| Formula | Case | Theory | Remark | log_10 K (25 °C) |
|---|---|---|---|---|
| aqueous equilibrium [B(OH)4]⁻ + C6H6O2 ⇌ [B(C6H4O2)(OH)2]⁻ + 2 H2O | ligand, in any protonation state: catecholate | r²SCAN-D4/SMD//B3LYP-D4 with 12 explicit outer waters | not checked against measurements, and ωB97M-V/SMD's mean absolute error on binding constants is 1.8 log units | 4.6 |
| aqueous equilibrium [WO4]²⁻ + Cl⁻ + H2O + H⁺ ⇌ [WO2Cl(OH)3]²⁻ | - | r²SCAN-D4/SMD//B3LYP-D4 with no outer waters and a literature proton hydration energy | not checked against measurements, and ωB97M-V/SMD's mean absolute error on binding constants is 8.1 log units | 5.7 |